Simulation summary

| Crystal | Space group | Functional | Remark | ΔH_mix relative to AgGaSe2 (I-42d) and NaGaSe2 (I-42d) [meV per atom] |
|---|---|---|---|---|
| sodium silver gallium selenide NaAgGa2Se4 | I-4 | LDA | doubtful: the cell and its end members may not have kept one structure | 14.34 |